DFT results

When Nb₃SeTe₈ (C2/m) is calculated with r2SCAN, the density of states within about 0.4 eV of the Fermi level is 0.635 states/eV per atom.

We ran LDA on Au₃ScLuLa (I4/mmm) and found that its density of states within about 0.4 eV of the Fermi level is 0.822 states/eV per atom.